DFT results

r2SCAN+rVV10 predicts that GeTaTe₆ (C2/m, #12) has a mass density of 7.24 g cm⁻³, an energy relative to the most stable decomposition products of 16 meV atom⁻¹, a cohesive energy (E_coh) of 3.62 eV/atom and a D(EF) of 0.42 per eV per atom.
r2SCAN gives Ti₂Si₂O₇ (C2/m, #12) a mass density of 3.61 g cm⁻³, an energy relative to the most stable decomposition products of 39 meV atom⁻¹ and a cohesive energy (E_coh) of 6.56 eV/atom.
r2SCAN+rVV10 gives SbTe₅ (P2/m, #10) a mass density of 6.64 g cm⁻³, an energy relative to the most stable decomposition products of 67 meV atom⁻¹, a cohesive energy (E_coh) of 2.54 eV/atom and a D(EF) of 0.46 per eV per atom.
r2SCAN predicts that LaPd₂In₂ (P2₁/m, #11) has a mass density of 8.40 g cm⁻³, an energy relative to the most stable decomposition products of 28 meV atom⁻¹, a cohesive energy (E_coh) of 4.16 eV/atom and a D(EF) of 0.51 per eV per atom.